Calculated properties

mBEEF predicts that TaNb5C3 (#8) has a V/N of 13.7 Å³/atom.
DFT (LDA) gives CsZnInCl6 (#149) a V/N of 29.6 Å³/atom.